First-principles data

With DFT-HSE06, we obtain for interstitial Mo in wurtzite GaN [P63mc] (charge +1, spin 1/2, about C3v symmetry, nucleus: Ga with 4 N at 1.82 to 2.20 Å and 1 Mo at 2.30 Å, 2.3 Å from the atom with the most spin, mean of 3 alike) (remark: the isotropic part lacks core polarization) an isotropic hyperfine parameter a(⁶⁹Ga) of -65.0 MHz and an axial hyperfine coupling constant b of ⁶⁹Ga (with A∥ = a + 2b) of 2.00 MHz.